First-principles data

Formula; Symmetry; Case; Functional; Remark; Result
SrLaCuO4; I4mm; (100) surface, 3.8 Å film; r²SCAN; doubtful: the gap is so narrow that the bands may be crossed or inverted; computed minimum vertical band gap 0.544 eV
hexagonal TaMoS4; P-6m2, no. 187; Ga substitutional on Mo, on 1 of 4 sublattice sites; PBE+D3(BJ); -; "cell parameter a 3.271 Å; c lattice constant 11.94 Å; average distance from the impurity site to the 6 nearest atoms 2.474 Å; change in average atomic volume 2.206 %"
ZrTiC2; Pmmn; (010) surface, 9.0 Å film; PBEsol; -; E_vac − E_F 4.19 eV
monoclinic Sr3P4; Cc, no. 9; Si substitutional on P (8-fold site), on 1 of 16 sublattice sites; r²SCAN; -; "net μ_spin per cell 0.998 μ_B; largest atomic spin magnetic moment 0.121 μ_B"
trigonal PtAuSn2; P-3m1, no. 164; Ga substitutional on Sn, on 1 of 18 sublattice sites; PBE; -; "cell parameter a 4.268 Å; c lattice constant 5.583 Å; average distance from the impurity site to the 6 nearest atoms 2.737 Å; change in average atomic volume -0.961 %"
orthorhombic Zn3SSe2(1 0 0) surface; Cmc2_1, no. 36; 5.9 Å thick film; HSE06@PBE; -; computed energy gap 3.56 eV
ZrSn4S10; P-3m1; neutral Sn interstitial, 45-atom cell; LDA; -; largest atomic spin magnetic moment 0.000 μ_B
rhombohedral In3Te4; R-3m, no. 166; sheet, 2-layer slab; LDA; -; cleavage energy 0.28 J m-2
orthorhombic ordered Hf0.5Ti0.5GeSi(1 1 0) surface; F222, no. 22; 6.5 Å thick film; PBEsol; doubtful: it includes the strain energy of another functional's geometry; surface energy 1.78 J m-2
cubic AlP; -; -; PBEsol+D3; -; highest Γ-point phonon frequency of the simulation cell 441.4 cm^-1
orthorhombic VWN2; Imm2, no. 44; -; PET-OMat-S (machine-learned potential); -; average volume per atom 9.5 A^3/atom
antifluorite Ca2Ge; -; neutral native Ca interstitial, Ge-rich environment, 48 atoms per supercell; r2SCAN+D3(BJ); doubtful: it includes the strain energy of another functional's geometry; ΔE_f 1.82 eV
rhombohedral Al4Ga3P5As2; R3m, no. 160; Pb substitutional on Al (site 4 of 4), 25% Pb doping; PBEsol; doubtful; "net μ_spin per cell 0.498 μ_B; largest atomic spin magnetic moment 0.086 μ_B"
hexagonal Ca2Sc2CP2; P-6m2, no. 187; Ge substitutional on P, 25% Ge doping; SCAN; -; density of states within about 0.4 eV of the Fermi energy 0.205 states/eV per atom
rhombohedral Y2ClF(11-20) surface; R3m, no. 160; 3.7 Å thick film; LDA; -; E_vac − E_F 2.52 eV
zinc-blende HgTe(1 1 0) surface; -; 11.5 Å thick film; r²SCAN; -; surface energy 0.16 J m-2